Within r2SCAN, the dilute limit of Ir doping in titanium nitride (Ti8N5) in P-4m2 is found to have a heat of solution of Ir of 1.45 eV, a heat of solution of Ir at saturation of 3.26 eV and a change of volume by one atom of Ir of -1.9 Å³.
Within r2SCAN, a dilute Ir solute in C40 TaSi2 in P6422 is found to have a heat of solution of Ir of -0.02 eV, a heat of solution of Ir at saturation of 1.75 eV, a change of volume by one atom of Ir of -4.2 Å³ and a binding energy of Ir with a vacancy of 0.87 eV.
The dilute limit of Ir doping in titanium silicide (Ti3Si) in P63/mmc was studied in r2SCAN, where its heat of solution of Ir equals -1.76 eV, its heat of solution of Ir at saturation equals 0.69 eV and its change of volume by one atom of Ir equals 1.8 Å³.
Within r2SCAN, the dilute limit of Ir doping in cobalt aluminum silicide (Co6AlSi) in P4/mmm is found to have a heat of solution of Ir of -0.29 eV, a heat of solution of Ir at saturation of 0.76 eV and a change of volume by one atom of Ir of 5.6 Å³.
Within r2SCAN, the dilute limit of Ir doping in hafnium carbide (Hf6C) in P-31m is found to have a heat of solution of Ir of -0.04 eV, a heat of solution of Ir at saturation of 2.39 eV and a change of volume by one atom of Ir of -11.1 Å³.
The dilute limit of Ir doping in molybdenum carbide (Mo2C) in P-31m was studied in r2SCAN, where its heat of solution of Ir equals 1.03 eV, its heat of solution of Ir at saturation equals 1.68 eV and its change of volume by one atom of Ir equals -0.5 Å³.
The dilute limit of Ir doping in niobium boride (Nb3B4) in Immm was studied in r2SCAN, where its heat of solution of Ir equals 0.86 eV, its heat of solution of Ir at saturation equals 1.37 eV and its change of volume by one atom of Ir equals -2.5 Å³.
Within r2SCAN, the dilute limit of Ir doping in Fe2Co5 intermetallic in C2/m is found to have a heat of solution of Ir of 0.09 eV, a heat of solution of Ir at saturation of 0.09 eV and a change of volume by one atom of Ir of 4.2 Å³.